Calculated properties

formula & symmetry & case & observed & functional & remark & result \\
\hline
Pt$_{3}$Al & #221 & under biaxial strain of -1% in the (111) plane & - & PET-MAD-S 1.6 (machine-learned potential) & - & strain-induced change in total energy 3.842 meV/atom; mean biaxial stress (tension positive) -4.164 GPa \\
Zr$_{3}$Bi$_{2}$Ga & #63 & - & - & LDA & - & density of states within about 0.4 eV of the Fermi energy 0.860 states/eV per atom \\
La$_{4}$Y$_{3}$AlO$_{12}$ & #2 & - & - & GW (G0W0 from HSE06) & - & calculated VBM–CBM gap 6.7 eV \\
ordered In$_{0.375}$Ga$_{0.625}$Se$_{0.625}$S$_{0.375}$ & #156 & - & - & HSE06+D3 & - & calculated VBM–CBM gap 1.7 eV \\
ordered Mo$_{0.5}$W$_{2.5}$Ir$_{2}$Ni & #8 & under biaxial strain of +1.2% in the (001) plane & - & HSE06 & - & calculated VBM–CBM gap 0.0 eV \\
La$_{2}$NiZnO$_{6}$ & #148 & - & - & r2SCAN & doubtful & hole conductivity effective mass (directional harmonic mean) 1.157 mₑ \\
Ba$_{3}$ZnP$_{2}$O & #123 & under 1.5 GPa & - & PBEsol & - & calculated VBM–CBM gap 0.3 eV \\
ZnRhSi2 & P4/nmm & - & - & PBEsol & - & wavenumber of the lowest-lying optical phonon at the Brillouin zone centre (negative if imaginary) 80.54 cm^-1 \\
LuBr$_{3}$ & #176 & - & LuBr3 (rhombohedral, R-3): density 5.17 g/cm³ & PBEsol & - & volumetric mass density 5.381 g/cm^3; ⟨d$_{NN}$⟩ 2.760 Å; a-axis lattice constant 8.982 Å; unit-cell edge length c 3.663 Å; ⟨d$_{NN}$⟩ (Lu site, 9-fold coordination) 3.081 Å \\
K$_{2}$Ti$_{2}$O$_{5}$ & #12 & - & - & r2SCAN & - & threshold energy for strong absorption (10 per micrometer) 4.255 eV; R at 589 nm 10.71 %; refractive index at 589 nm 1.973; extinction coefficient at 589 nm 0.000; refractive index at 193 nm 2.043; extinction coefficient at 193 nm 0.991 \\
ordered Cs$_{0.5}$Na$_{0.5}$O$_{4}$Br$_{0.5}$Cl$_{0.5}$ & #160 & - & - & PBEsol & - & threshold energy for strong absorption (10 per micrometer) 4.695 eV; R at 589 nm 7.781 %; refractive index at 589 nm 1.774; extinction coefficient at 589 nm 0.000; refractive index at 193 nm 2.216; extinction coefficient at 193 nm 0.174 \\
TaNbPdTe6 & Cm & - & - & optB86b-vdW & - & density of states within about 0.2 eV of the Fermi energy 0.306 states/eV per atom \\